Simulation summary

Sb₄Se₃Te₃ in No. 8, 2D form, 2 monolayers / LDA / cleavage energy: 0.27 J/m2